Crystal	System	Method	Remark	ETS − EIS, with the reactants adsorbed separately as the initial state [eV]
reaction Ru(C6H6)(chd)* + O* → Ru(cyclo[CCHCHCHCHCH])(chd)* + OH* on Ru(10-15)	chd: 1,3-cyclohexadiene	r²SCAN+rVV10//rev-vdW-DF2	the same calculation in rev-vdW-DF2 missed its lab check	1.36
elementary step MoO2(C2H5)F* + H* → MoO2F* + C2H6* on Mo(110)	-	rev-vdW-DF2	this method missed its lab check; the saddle is only one stage's, and another may be higher; DFT didn't follow the whole path	0.71